| Formula | Symmetry | System | Method | Remark | Average phonon-defect scattering rate at 0.5 THz [ns⁻¹] | Average phonon-defect scattering rate at 1.5 THz [ns⁻¹] |
|---|---|---|---|---|---|---|
| ZnInGaO4 | R3m | Zr on Zn's site, ordered model, charge +2, no free-carrier scattering, 1e20 defects/cm³ | HSE06 (partly with r2SCAN force constants) + T-matrix and Boltzmann transport | the same calculation in r2SCAN missed its lab check on dopants that give free carriers; the defect's scattering is probably a little low; the real, disordered material conducts heat much less well | 0.012 | 1.5 |